Computed values

lithium uranate [Cmmm] by MACE-MPA-0 (machine-learned potential) (remark: doubtful: it relaxed to a cell whose proportions differ from the given one's by over 8%) → enthalpy of formation -2.79 eV atom⁻¹ [experimental value: Li2UO4 (Pnma): formation enthalpy = -1968.2 kJ/mol, or -2.9141 eV/atom (298.15 K)]